First-principles data

r2SCAN+rVV10 predicts that the band of the Si-O stretch of OH bonded to Si (mixed with the bend of OH bonded to Si; motion of the slab's own bonds; the lower in wavenumber of 2 such; 2 modes per cell) at the reacting site after the step Ru(chd)(CO)3 → Ru(chd)(CO)2* + CO (chd = 1,3-cyclohexadiene) on SiO2(101) (α-cristobalite, 4.9 single silanols/nm²) (1.6 nm² cell) (remark: not checked against measurements; the product may have lower forms) has an infrared intensity (per cell, field normal to the surface) of 92 km/mol.